Computed values

Compound & Symmetry & Case & Theory & Volume [Å³ per atom] \\
\hline
tetragonal sodium lithium gold iodide (NaLi$_2$AuI$_4$) & I$\bar{4}$2m, No. 121 & - & WC & 34.9 \\
orthorhombic iridium ruthenium oxide (IrRuO$_4$) & Cmmm, No. 65 & superlattice, 1/1 stacking & SCAN+rVV10 & 10.4 \\
triclinic potassium bromide (KBr$_3$) & P$\bar{1}$, No. 2 & - & PET-OMAD-S (machine-learned potential) & 36.8 \\
tetragonal copper mercury tin sulfide (Cu$_2$HgSnS$_4$) & I$\bar{4}$2m, No. 121 & - & PET-OMat-S (machine-learned potential) & 21.9 \\
tetragonal Ag$_5$Cu intermetallic & P4/mmm, No. 123 & - & MS-PBEl & 16.2 \\
tetragonal vanadium niobium silicide (V$_2$NbSi$_2$) & P4/mbm, No. 127 & - & r²SCAN+SOC & 14.0 \\
YSc2InN & P4/mmm & - & r²SCAN+D3(BJ)-ATM & 19.1 \\
hexagonal Ti$_4$Al$_3$ intermetallic & P6/mmm, No. 191 & - & rMS-RPBEl & 16.5 \\